PET-OMAD-S (machine-learned potential) run on B2Al2Sb3As (R3m, rhombohedral) finished: lowest optical-branch frequency at the BZ center (negative for an imaginary mode) = 34.33 cm-1